First-principles data

compound  case  functional  remark  result
tantalum replacing aluminum at a Σ5 (310)[001] symmetrical tilt boundary in CsCl-structured RuAl  solute coverage of 1.18 nm⁻²  LAK + Landauer transport  the same calculation in r2SCAN missed its lab check on pure metals' clean boundaries; the solute hardly binds there; the solute's site lies off the boundary plane; may not be converged  impurity-induced excess boundary resistance (resistance × area) 0.020 fΩ m²; area-specific resistance 2.59 fΩ m²; mean electron reflection probability 77.1 %; area-normalised Landauer conductance, G/A 0.2976 ×10¹⁵ S/m²
N at the Σ7 (321) symmetric tilt boundary with a [-111] tilt axis in bcc molybdenum  interstitial solute, N/A = 2.69 nm⁻²  LAK + Landauer transport  the same calculation in r2SCAN missed its lab check on pure metals' clean boundaries; may not be converged  impurity-induced excess boundary resistance (resistance × area) 0.144 fΩ m²; area-specific resistance 0.946 fΩ m²; mean electron reflection probability 52.0 %; area-normalised Landauer conductance, G/A 0.5499 ×10¹⁵ S/m²
O at the (3 -4 0)/(2 -11 10) Σ75 asymmetric GB (52.2°) of fcc Cu  lowest configuration found in the search, areal density 8.34 solute atoms/nm²  r²SCAN + Landauer transport  this method missed its lab check on pure metals' clean boundaries; a lower structure may exist  impurity-induced excess boundary resistance (resistance × area) 1.576 fΩ m²; area-specific resistance 1.77 fΩ m²; mean electron reflection probability 67.4 %; area-normalised Landauer conductance, G/A 0.3806 ×10¹⁵ S/m²
interstitial F at the asymmetric 70° grain boundary (10 -6 -4 1)/(8 -6 -2 -9) in hcp Ru  site ranked 57 of 79 from the most stable by a learned potential, 0.99 solute atoms per nm²  LAK + Landauer transport  the same calculation in r2SCAN missed its lab check on pure metals' clean boundaries; it moved off that site as it relaxed  impurity-induced excess boundary resistance (resistance × area) 0.030 fΩ m²; area-specific resistance 0.795 fΩ m²; ⟨R⟩ for electrons impinging from the (10 -6 -4 1) grain 52.9 %; ⟨R⟩ for electrons impinging from the (8 -6 -2 -9) grain 58.5 %; area-normalised Landauer conductance, G/A 0.7001 ×10¹⁵ S/m²
H at the Σ5 (210)[001] symmetric tilt grain boundary in fcc Rh  interstitial, 1.24 solute atoms per nm²  PBEsol + Landauer transport  the same calculation in r2SCAN missed its lab check on pure metals' clean boundaries; may not be converged  impurity-induced excess boundary resistance (resistance × area) -0.002 fΩ m²; area-specific resistance 0.315 fΩ m²; mean electron reflection probability 42.5 %; area-normalised Landauer conductance, G/A 1.346 ×10¹⁵ S/m²
Cl substituting for Ti at the (101) twin boundary in C54 TiSi2  2.49 solute atoms per nm², with a the shortest axis and c the longest  r²SCAN + Landauer transport  this method missed its lab check on pure metals' clean boundaries; may not be converged  impurity-induced excess boundary resistance (resistance × area) 1.18 fΩ m²; area-specific resistance 2.16 fΩ m²; mean electron reflection probability 58.1 %; area-normalised Landauer conductance, G/A 0.2693 ×10¹⁵ S/m²
sulfur at a coherent Σ3 (111)[1-10] twin boundary in face-centered cubic iridium  substitutional at Ir site, 3.12 solute atoms/nm²  r²SCAN + Landauer transport  this method missed its lab check on pure metals' clean boundaries; may not be converged  impurity-induced excess boundary resistance (resistance × area) 0.302 fΩ m²; area-specific resistance 0.400 fΩ m²; mean electron reflection probability 43.0 %; area-normalised Landauer conductance, G/A 1.075 ×10¹⁵ S/m²
Ti on the Al site at the (112)[1-10] symmetric tilt grain boundary of θ-CuAl2  solute coverage of 1.21 nm⁻²  r²SCAN + Landauer transport  this method missed its lab check on pure metals' clean boundaries; may include another fault beside the boundary; a lower structure may exist; may not be converged  impurity-induced excess boundary resistance (resistance × area) 0.234 fΩ m²; area-specific resistance 0.822 fΩ m²; mean electron reflection probability 45.0 %; area-normalised Landauer conductance, G/A 0.5472 ×10¹⁵ S/m²
Σ9(221)[1-10] STGB in CsCl-type NiAl with Al substituted for Ni  solute coverage of 1.35 nm⁻²  r²SCAN + Landauer transport  this method missed its lab check on pure metals' clean boundaries; a lower structure may exist; may not be converged  impurity-induced excess boundary resistance (resistance × area) -0.040 fΩ m²; area-specific resistance 1.08 fΩ m²; mean electron reflection probability 53.3 %; area-normalised Landauer conductance, G/A 0.4952 ×10¹⁵ S/m²
H_i at the (011) twin boundary in NiSi (MnP structure)  solute coverage of 1.51 nm⁻²  PBEsol + Landauer transport  the same calculation in r2SCAN missed its lab check on pure metals' clean boundaries; may not be converged  impurity-induced excess boundary resistance (resistance × area) -0.020 fΩ m²; area-specific resistance 1.76 fΩ m²; mean electron reflection probability 50.1 %; area-normalised Landauer conductance, G/A 0.2843 ×10¹⁵ S/m²
interstitial H at the Σ11 (113)[1-10] symmetric tilt grain boundary in L12 Al3Sc  solute coverage of 1.81 nm⁻²  LAK + Landauer transport  the same calculation in r2SCAN missed its lab check on pure metals' clean boundaries; may not be converged  impurity-induced excess boundary resistance (resistance × area) -0.43 fΩ m²; area-specific resistance 1.35 fΩ m²; mean electron reflection probability 43.5 %; area-normalised Landauer conductance, G/A 0.3225 ×10¹⁵ S/m²